First-principles data

monoclinic AcHO2 in P21, monoclinic, (100) surface plane, 4.2 Å film by PBEsol -> computed minimum direct band gap 3.182 eV
tetragonal AgCd2AlO4 in I-42m, tetragonal, (100) surface plane, 10.1 Å film by HSE06 -> computed minimum direct band gap 1.581 eV
tetragonal CdZn2O3 in I-4m2, tetragonal, (100) surface plane, 6.6 Å film by HSE06 -> computed minimum direct band gap 2.156 eV
RbAg2Cl3, (010) film, about 8 Å thick (on the ordered crystal's own axes), with Na for the outermost Ag by HSE06 -> computed minimum direct band gap 4.471 eV